Calculated properties

1. rhombohedral ordered Cd0.5Zn0.5SnO3 [R3], R3 configuration, 54% heteroatomic pairs: DFT-LDA (remark: doubtful: it includes the strain energy of another functional's geometry) E_rel (reference: R3 ordering, 46% unlike pairs) 40.77 meV per atom
2. rhombohedral AlMg2NbO6 [R3], R3 configuration, 77% heteroatomic pairs: PET-OMat-S (machine-learned potential) E_rel (reference: R3 ordering, 46% unlike pairs) 23.23 meV per atom